First-principles data

Q: What does PET-MAD-S 1.6 (machine-learned potential) give for GaInPSb [P3m1, trigonal]?
A: The mean atomic volume is 27.4 Å3/atom.

Task: estimate the HSE06 result for TlAg2PO4 [I-42m, tetragonal].
Answer: mean atomic volume 15.3 Å3/atom

Task: estimate the MS-B86bl result for TlAsF6 [R-3, rhombohedral].
Answer: mean atomic volume 18.5 Å3/atom

Q: What does HSE06 give for IrPb2 [Fm-3m]?
A: The mean atomic volume is 24.0 Å3/atom.

Task: estimate the r2SCAN+D3(BJ) result for Hf3S3Se2Te [P3m1, trigonal] (+0.75% biaxial strain in the (0001) plane).
Answer: mean atomic volume 24.9 Å3/atom

Task: estimate the r²SCAN result for Au3PSe4 [Pmn21].
Answer: mean atomic volume 24.7 Å3/atom

Q: What does PBEsol+D3(BJ) give for ordered Mg0.5Zn0.5O [P4/mmm, tetragonal]?
A: The mean atomic volume is 9.4 Å3/atom.

Task: estimate the LDA result for Nb2ScB4 [Immm, orthorhombic].
Answer: mean atomic volume 10.4 Å3/atom

Q: What does r2SCAN+rVV10 give for NiFeIr2 [I-4m2, tetragonal]?
A: The mean atomic volume is 12.8 Å3/atom.

Task: estimate the PBEsol result for CuNa2CsO2 [I4/mmm, tetragonal].
Answer: mean atomic volume 17.5 Å3/atom

Q: What does SevenNet-0 (machine-learned potential) give for FeNdSi3 [I4mm, tetragonal]?
A: The mean atomic volume is 16.6 Å3/atom.

Q: What does r2SCAN+rVV10 give for NbMo [Imma]?
A: The mean atomic volume is 16.5 Å3/atom.

Task: estimate the r2SCAN+D3(BJ) result for BiGa2SbSe4Te2 [Cm, monoclinic].
Answer: mean atomic volume 27.0 Å3/atom

Q: What does PET-OMat-S+D3(BJ) (machine-learned potential) give for Al2GaInSb4 [P-42m, tetragonal]?
A: The mean atomic volume is 30.4 Å3/atom.

Task: estimate the HSE06 result for GaMgNiRu [F-43m, cubic].
Answer: mean atomic volume 13.2 Å3/atom

Q: What does r²SCAN give for PbSe2 [Pa-3, cubic] (+2.4% biaxial strain in the (111) plane)?
A: The mean atomic volume is 31.8 Å3/atom.